Computed values

We ran r2SCAN ΔSCF on r2SCAN+rVV10 geometries on a surface O atom (bonded to 4 Mg, and to W of the adsorbate; 0.5 Å above the adsorbate-free surface's top heavy atom) beside intact adsorbed W(NtBu)2(NMe2)2 on clean (100)-oriented MgO surface (0.57 nm⁻² coverage) (remark: its lab check passed, but had no case like this) and found that its BE(O 1s) relative to E_vac of the surface prior to adsorption (single-line experimental calibration) is 534.29 eV, its ΔE_B(O 1s) relative to the substrate line is 0.42 eV, its initial-state contribution to the O 1s core-level shift relative to the substrate peak is 1.13 eV and its O 1s core-level shift from the substrate line (final-state part only) is -0.71 eV.

When Sc-Mo co-doped m-HfO₂ (P21/c), 12.5 cat% Sc and 6.25 cat% Mo (fully relaxed, single Hf₂₆Sc₄Mo₂O₆₄ SQS) is calculated with LDA, the mean static relative permittivity at constant strain is 19.1, the lowest eigenvalue of the clamped static dielectric tensor is 15.3, the intermediate principal static κ at fixed strain is 19.8 and the largest principal static ε_r at constant strain is 22.1.

When the aqueous cleavage of the Si-Si bond of SiF-Si at a corner of a ten-atom cage cut from silicon and capped with H, as on a (111) face (a cluster model of silicon) by water (helped by H3PO4) (3 further explicit waters, etchant at 1 mol/L, associative path) is calculated with PBE0-D3(BJ)/SMD//B3LYP-D4 (remark: this method missed its lab check), the Δ‡G at 25 °C (greatest increase from the reactants or any preceding local minimum) is 106.1 kJ mol⁻¹ and the base-10 logarithm of the per-bond Eyring rate in s⁻¹ at 25 °C and an etchant concentration of 1 mol L⁻¹ is -5.8.

When fluorine substituting for oxygen in amorphous InGaZnO₄ with a low density of 5.53 g/cm³ is calculated with HISS (remark: a learned potential made the glass; not checked against measurements; some of the neutral vacancies are shallow in r2SCAN, and may ionise in a larger cell), the standard deviation over sites of the Fermi level, counted upwards from the conduction band minimum, at which the ion takes two electrons and parts into a neutral O vacancy and a distant ion (charge +1) is 0.22 eV.

We ran PBEsol ΔSCF on r2SCAN+rVV10 geometries on an F atom (bonded to W, and to Al of the surface; one of 3 alike) of intact adsorbed WF6 on clean Al(111) (0.91 nm⁻² coverage) (remark: not checked against measurements; partly dissociated, with a bond stretched by over 18%; at best metastable, as a reacted form is lower) and found that its ΔBE(F 1s) vs. F bonded to W in WF₆(g) (adsorbate-free surface work function Φ added) is -4.06 eV.

When a Si dangling bond (backed by one Ge, one O and one Si) with added NH2 near the interface of HfO2/SiO2 on Si0.5Ge0.5(001) strained to Si (0.6 Å into the Si₀.₅Ge₀.₅ from interface 1, its upper (001) face against SiO₂) is calculated with HSE06 (remark: one site in one model; shallow levels aren't counted; a lower structure may be missing), the stable charge state across the Si₀.₅Ge₀.₅ band gap is 0.00 e.

When an N atom (in C2H7GaN; bonded to 2 H and Ga; accepting an H bond from O) of the adsorbed product of the step O-GaEt2* + NH3 → O-GaEt(NH2)* + C2H6 (earlier: GaEt3 binds at O-H and loses Et as C2H6) on silanol-terminated SiO₂ (α-cristobalite, (101) face) with 4.9 single ≡Si–OH sites per nm² (0.61 nm⁻² coverage) is calculated with r2SCAN+rVV10 (remark: the product may have lower forms), the shortest N-H bond distance is 1.01 angstrom, the largest bond length d(N–H) is 1.02 angstrom, the N-Ga bond distance is 1.90 angstrom, the H-bond distance as acceptor, measured to the H on the donor O is 1.62 angstrom and the height above the topmost non-hydrogen atom of the adsorbate-free surface is 1.1 angstrom.

We ran HSE06 on interstitial H in the SiO₂/Si(001) interface region (0.5 Å into the Si from interface 1, bonded to 1 O at charge +1, bonded to 1 Si at charge -1, Fermi level at the VBM of Si, against H2 molecules) (remark: one site in one model; its depth differs with its charge; not checked against measurements) and found that its ΔE_f, charge state +1 is 0.71 eV and its ΔE_f, charge state -1 is 2.21 eV.

We ran LDA on r2SCAN+rVV10 geometries on a vacuum-separated Hf₀.₅Zr₀.₅O₂ (110) slab containing 4 cation planes and constructed from the non-centrosymmetric orthorhombic structure (space group Pca2_1) (polar axis along c, alternating Hf and Zr planes, clean surfaces) (remark: not checked against measurements; it may have no barrier to the lower form; only metastable) and found that its surface energy per unit area (mean of both faces) is 1.71 J m⁻², its relative energy with the bulk monoclinic (P21/c) phase set to zero is 1025.3 meV per cation and its magnitude of the vacuum-level step across the film is 0.00 eV.

We ran harmonic transition-state theory on rev-vdW-DF2 on bond scission in SiH₃SiH₂* to give SiH₃* and SiH₂* on Si-terminated Mo₃Si(110) with a pre-existing Cl adlayer of 4.4 atoms per nm² (supercell area of 1.35 nm²) (remark: this method missed its lab check on clean surfaces' barriers) and found that its log10 of the reverse rate coefficient in s⁻¹ per surface site at 300 °C, for unit coverages of the reacting species is 5.2.

When a Si atom (in C4H13N2Si; bonded to H and 2 N, and to O of the surface) of the adsorbed product of the step O-H* + SiH(NMe2)3 → O-SiH(NMe2)2* + HNMe2 on hydroxylated ZnO(101̄0) surface of wurtzite with 3.0 terminal OH, 3.0 bridging OH and 3.0 H₂O molecules per nm² (0.75 nm⁻² coverage) is calculated with r2SCAN+rVV10 (remark: the product may have lower forms), the Si-H bond distance is 1.49 angstrom, the shortest Si-N bond distance is 1.71 angstrom, the largest bond length d(Si–N) is 1.76 angstrom, the r(Si_ads–O_surf) is 1.61 angstrom and the height above the topmost non-hydrogen atom of the adsorbate-free surface is 1.5 angstrom.

When the Si–O bond-breaking reaction of the SiO₂ model cluster SiF₃-OSi(OH)₃ with HO₂⁻ (O–O bond retained) in water (extra explicit waters: 3, etchant: 1 M, mechanism: associative) is calculated with r2SCAN-D4/SMD//B3LYP-D4 (remark: this method missed its lab check; the change with temperature is unreliable), the base-10 logarithm of the per-bond Eyring rate in s⁻¹ at 80 °C and an etchant concentration of 1 mol L⁻¹ is 6.5.

When an O atom (bonded to 4 In at 2.08 to 2.21 Å) in amorphous In2O3 (defect-free, quenched sample 7) is calculated with HSE06 on r2SCAN geometries (remark: such values missed their lab check; a learned potential made the glass), the ¹⁷O NMR quadrupolar coupling parameter C_Q is -2.25 MHz.

We ran ωB97M-V/SMD//B3LYP-D4 on the reaction in which H₂O₂ in water oxidizes the germanium–silicon bond of the SiGe model cluster Ge(SiH₃)(OH)₂-SiH₃ (stepwise oxidative pathway, 1 M etchant, 6 added explicit waters) (remark: this method missed its lab check) and found that its E_el(TS1) − E_el(separated reactants) for Si–O bond formation with 2 H transfers is 19.0 kJ mol⁻¹, its electronic energy of the first intermediate relative to the separated reactants (with the bond whole) is 18.1 kJ/mol, its ΔE(TS2, H transfer) relative to separated reactants is 18.8 kJ mol⁻¹, its electronic energy of the second intermediate relative to the separated reactants (with the bond whole) is -26.5 kJ/mol and its electronic energy of the third intermediate relative to the separated reactants (with the bond broken and nothing in its place) is -37.8 kJ/mol.

We ran binary-encounter-Bethe (BEB) theory on G0W0 levels//ωB97X-D3(BJ) on gaseous TaOI2 (name: diiodooxotantalum) (remark: not checked against measurements) and found that its total EI cross section (10 eV) is 0.112 Å², its total EI cross section (12 eV) is 1.33 Å², its total EI cross section (15 eV) is 4.42 Å², its total EI cross section (20 eV) is 8.63 Å², its total EI cross section (30 eV) is 13.5 Å² and its total EI cross section (50 eV) is 16.4 Å².

We ran TASK on extra O atom at an interstitial site near the amorphous Al₂O₃/amorphous SiO₂ interface (z = 2.0 Å into a-Al₂O₃ (z = 0 at interface 1), nearest bonded atoms 3 Al at q = +2 and 4 Al at q = -2) (remark: one site in one model; includes a wider rearrangement of the stack; the defect moves or rebonds away from this site; not converged with the cell's size; an unsure charge correction; the same calculation in HSE06 missed its lab check) and found that its spacing of the (q/q−1) and (q+1/q) charge transition levels, U_eff = ε(q/q−1) − ε(q+1/q), at q = -1 is -0.82 eV.